When the (110) face of In4CuAg2 [C2/m] (film 12.2 angstroms in thickness) is calculated with r2SCAN+SOC (remark: doubtful), the density of states within about 0.2 eV of the Fermi level is 0.409 states/eV per atom.

We ran HSE12s on the (11-20) surface of NbAuAl [P-6m2] (10.9 Å film) (remark: doubtful: it includes the strain energy of another functional's geometry) and found that its surface energy is 1.8 J/m².

We ran PBEsol on the neutral O self-interstitial (O_i) in InSrB2O6 [R-3] (40-site supercell) (remark: doubtful: the average over energy may be far from the value at the Fermi level itself, and can even change the other way) and found that its density of states within about 0.4 eV of the Fermi level is 0.465 states/eV per atom.

We ran PBEsol on Ti3Co2Au3 [P-62m] and found that its volume is 15 Å³ per atom.

When the (110) face of NbTi8 [I4/mmm] (film 12.3 angstroms in thickness) is calculated with HSE06, the calculated band gap is 0.0 eV.

When As substituting for N (site 2 of 2) in Nb6CN2 [P312] (1 in 6) is calculated with OFR2, the density of states within about 0.4 eV of the Fermi level is 0.424 states/eV per atom.

We ran r²SCAN on the (110) face of SnTe3 [P4/mmm] (film 15.7 angstroms in thickness) and found that its mean distance to the nearest neighbour is 3.078 Å, its distance between the film's outermost nuclei is 12.69 Å and its shortest distance between two atoms is 3.019 Å.

We ran SevenNet-0 (machine-learned potential) on substitutional Si on the P site (Si_P) in ZnAgPO4 [I-4] (on 1 of 5 sublattice sites) and found that its substitution energy is 0.1 eV.

We ran SCAN0 on Ir4As4Te3Se [R3] and found that its median energy of the optical transitions is 5.476 eV.

We ran PBEsol on the (100) face of Li2KF3 [I4/mmm] (film 5.6 angstroms in thickness) and found that its electron affinity is 1.0 eV.

When the (001) face of Np2Se5 [P4_2/nmc] (film 10.3 angstroms in thickness) is calculated with rVV10 (remark: doubtful: the k-mesh, or the interpolation on it, may be too coarse), the magnetic moment is 1.0 μB per atom.

We ran PBEsol+D3 on Se [C2/c] and found that its calculated band gap is 0.0 eV. As measured, Se (P3121) has a band gap of 1.8 eV (0 K).

When Sb3AsTe3 [Pm] is calculated with r2SCAN+D3(BJ), the density of states within about 0.4 eV of the Fermi level is 0.158 states/eV per atom.

When a freestanding sheet of GaInSe3 [C2/m] (thickness 1 layer) is calculated with HSE06+D3(BJ), the ionization energy is 6.8 eV.

When neutral antisite Zr on the Rh sublattice (Zr_Rh) (site 4 of 5) in Rh12Zr3Sc [P4/mmm] (pure-element reservoirs, 32-atom supercell) is calculated with PBEsol, the formation energy is -0.4 eV.

We ran HISS on the (001) face of AlNaSe2 [C2/m] (film 16.9 angstroms in thickness) and found that its calculated band gap is 4.0 eV.

We ran r2SCAN+D4 on the (110) surface of tetragonal CeC2 [I4/mmm] (13.1 Å film) and found that its work function is 2.5 eV. Experimentally, CeC2 (I4/mmm) has a work function of 2.49 eV.

When As substituting for Ge (6-fold site) in Al6Ge5 [R-3c] (1 in 30) is calculated with HSE06, the calculated widest gap near the Fermi level is 0.780 eV and the calculated gap between filled and empty levels is 0.000 eV.

When Sn8NiMn3 [P422] is calculated with PBEsol+DMFT (remark: not the ground state), the largest lasting moment of a d shell in the paramagnet is 3.405 μB and the largest instantaneous moment of a d shell is 3.571 μB.

When substitutional Zn on the Co site (Zn_Co) (next to 9 Co and 3 Ir) in Co5Ir [P-62m] (on 1 of 30 sublattice sites) is calculated with r²SCAN, the substitution energy is 0.0 eV.

When the (001) face of In2PdSc [Cmcm] (film 3.6 angstroms in thickness) is calculated with HSE12s, the density of states within about 0.2 eV of the Fermi level is 1.168 states/eV per atom.

When the (110) face of Pt5Ru3 [P4/mmm] (film 7.7 angstroms in thickness) is calculated with LDA (remark: doubtful: it includes the strain energy of another functional's geometry), the surface energy is 3.0 J/m².

When Al4Ru5W [P4/mmm] is calculated with PBEsol, the lowest optical phonon at the zone centre (negative if imaginary) is 73.72 cm⁻¹.

When Ga3Au4Ba2Sb [P-4m2] is calculated with LDA, the density of states within about 0.4 eV of the Fermi level is 0.490 states/eV per atom.

We ran r²SCAN on the (11-20) face of Cu4Ca3Sr [P3m1] (film 8.3 angstroms in thickness) and found that its work function is 3.0 eV.

When substitutional Zr on the Sr site (Zr_Sr) (next to 3 Mg and 9 Sr) in MgSr5 [R32] (on 1 of 20 sublattice sites) is calculated with r²SCAN, the density of states within about 0.4 eV of the Fermi level is 1.266 states/eV per atom.

When the (10-11) face of Cd2Th [P6/mmm] (film 10.6 angstroms in thickness) is calculated with r²SCAN, the work function is 3.7 eV.

When In3AgP2Te2 [P-4m2] is calculated with HSE06, the calculated gap between filled and empty levels is 0.765 eV.

When Ni2Si [Fm-3m] is calculated with MACE-MPA-0 (machine-learned potential), the formation energy is -0.4 eV per atom. In experiments on Ni2Si (anti-PbCl2 type, low-temperature form, Pnma), the formation enthalpy is -0.455 eV/atom (298 K).

When the (100) surface of RbNa2TaSe4 [I-42m] (11.3 Å film) is calculated with HSE06, the electron affinity is 3.5 eV.

When CuPdLu2 [Pmc2_1] is calculated with PET-OMat-S (machine-learned potential), the elastic Debye temperature is 209.3 K.

When Bi2Cu2O2SSe [P4mm] is calculated with r2SCAN+D3(BJ), the electron effective mass is 0.27 electron masses.